DFT results

## L12 AuCu$_3$ in Pm$\bar{3}$m, point defect Hf$_\text{Au}$, 1 in every 8 substituted
r2SCAN+SOC results
D(E) averaged from about 0.4 eV below to about 0.4 eV above E$_F$: 0.322 states/eV per atom

## La8SiGe5 in I-4, neutral N interstitial, 28-atom cell
DFT-PBEsol results
remark: doubtful: the average over energy may be far from the value at the Fermi level itself, and can even change the other way
D(E) averaged from about 0.4 eV below to about 0.4 eV above E$_F$: 0.648 states/eV per atom

## Sr2MgPd4Sb3 in P-4m2, neutral Sb vacancy (4-fold site), 30-atom cell
DFT-PBEsol results
D(E) averaged from about 0.4 eV below to about 0.4 eV above E$_F$: 0.507 states/eV per atom

## Hf$_2$ZrTiN$_4$ in P4/mmm, point defect B$_\text{N}$ (next to 4 Hf and 2 Zr), 1 in every 16 substituted
DFT-HSE06 results
D(E) averaged from about 0.4 eV below to about 0.4 eV above E$_F$: 0.313 states/eV per atom

## Ti$_4$Ga$_2$CN in P$\bar{3}$m1
DFT-PBEsol results
D(E) averaged from about 0.4 eV below to about 0.4 eV above E$_F$: 0.396 states/eV per atom

## CaLa$_3$Se$_4$ in Cmmm, point defect Se$_\text{i}$[0], 32-atom simulation cell
DFT-r2SCAN results
D(E) averaged from about 0.4 eV below to about 0.4 eV above E$_F$: 0.434 states/eV per atom

## Sr$_5$Si$_2$As in I4/mcm, point defect As$_\text{i}$[0], 32-atom simulation cell
DFT-r2SCAN results
D(E) averaged from about 0.4 eV below to about 0.4 eV above E$_F$: 0.253 states/eV per atom

## Au$_7$In$_3$ in P$\bar{3}$c1, point defect Pd$_\text{Au}$ (next to 7 Au and 3 In), 1 in every 42 substituted
DFT-r2SCAN results
D(E) averaged from about 0.4 eV below to about 0.4 eV above E$_F$: 0.237 states/eV per atom

## TaIrCo$_6$ in P4/mmm
r2SCAN+rVV10 results
D(E) averaged from about 0.4 eV below to about 0.4 eV above E$_F$: 0.850 states/eV per atom
electron spin polarization in an energy window around E$_F$: -53.17 %
largest single-site spin moment (m$_{max}$): 1.841 Bohr magnetons

## Ca$_2$Cu$_4$AlGe$_3$ in P$\bar{4}$m2
DFT (LDA) results
D(E) averaged from about 0.4 eV below to about 0.4 eV above E$_F$: 0.392 states/eV per atom

## Sc$_2$Rh$_6$B in Fm$\bar{3}$m
BLYP results
D(E) averaged from about 0.4 eV below to about 0.4 eV above E$_F$: 0.747 states/eV per atom

## CaZn$_2$AlSi in I$\bar{4}$m2, point defect v$_\text{Ca}$[0], 25-atom simulation cell
AM05 results
D(E) averaged from about 0.4 eV below to about 0.4 eV above E$_F$: 0.288 states/eV per atom

## cubic perovskite BaNbO3 in Pm-3m, Zr substituting for Nb, 1 in 8
DFT-PBEsol results
D(E) averaged from about 0.4 eV below to about 0.4 eV above E$_F$: 0.261 states/eV per atom

## PdTe$_2$ in P$\bar{3}$m1
DFT-HSE06 results
D(E) averaged from about 0.4 eV below to about 0.4 eV above E$_F$: 0.354 states/eV per atom

## VNi$_3$Se$_4$ in P$\bar{4}$3m, point defect Cr$_\text{Ni}$, 1 in every 12 substituted
DFT-PBEsol results
D(E) averaged from about 0.4 eV below to about 0.4 eV above E$_F$: 0.789 states/eV per atom
electron spin polarization in an energy window around E$_F$: -3.90 %
total magnetic moment per cell: 0.249 Bohr magnetons
largest single-site spin moment (m$_{max}$): 1.504 Bohr magnetons

## TiNi$_9$Sb$_2$ in P4/mmm, point defect Ti$_\text{Ni}$[0] (site 4 of 4), 48-atom simulation cell
OFR2 results
D(E) averaged from about 0.4 eV below to about 0.4 eV above E$_F$: 0.709 states/eV per atom

## LaIr$_3$Ni$_2$ in P6/mmm, point defect Fe$_\text{Ni}$, 1 in every 12 substituted
DFT-r2SCAN results
D(E) averaged from about 0.4 eV below to about 0.4 eV above E$_F$: 0.858 states/eV per atom
electron spin polarization in an energy window around E$_F$: -0.83 %
total magnetic moment per cell: 2.575 Bohr magnetons
largest single-site spin moment (m$_{max}$): 3.065 Bohr magnetons

## Ba$_2$PdCuN in P4/mmm, point defect Cl$_\text{N}$, 1 in every 6 substituted
DFT-r2SCAN results
D(E) averaged from about 0.4 eV below to about 0.4 eV above E$_F$: 0.264 states/eV per atom

## MgIn$_7$ in Fm$\bar{3}$m
MS1 results
remark: doubtful
D(E) averaged from about 0.4 eV below to about 0.4 eV above E$_F$: 0.498 states/eV per atom

## Pt$_2$AgSn$_4$ in R$\bar{3}$m, point defect Al$_\text{Sn}$ (4-fold site), 1 in every 16 substituted
r2SCAN+SOC results
D(E) averaged from about 0.4 eV below to about 0.4 eV above E$_F$: 0.337 states/eV per atom

## MgPd$_2$As in Pnma, point defect v$_\text{Mg}$[0], 32-atom simulation cell
DFT-PBEsol results
D(E) averaged from about 0.4 eV below to about 0.4 eV above E$_F$: 0.368 states/eV per atom

## Zr$_5$Ge$_3$ in P6$_3$/mcm, point defect Cr$_\text{Ge}$, dopant: Cr, 16.7%
TM results
D(E) averaged from about 0.4 eV below to about 0.4 eV above E$_F$: 0.764 states/eV per atom

## Mg$_2$Rh$_4$SnGe in P4/mmm
r2SCAN+SOC results
D(E) averaged from about 0.4 eV below to about 0.4 eV above E$_F$: 0.429 states/eV per atom

## Y$_4$CSeS$_2$ in P2/m, point defect P$_\text{Se}$, dopant: P, 25%
BLYP results
D(E) averaged from about 0.4 eV below to about 0.4 eV above E$_F$: 0.288 states/eV per atom